First-principles data

| Crystal | Method | Valence band lineup (MgBr2 measured from GeAsSe) [eV] | Conduction band lineup (MgBr2 measured from GeAsSe) [eV] |
|---|---|---|---|
| P-3m1 MgBr2(0001) on Pnna GeAsSe(001) | r2SCAN+rVV10 with HSE06 band edges | -1.91 | 1.27 |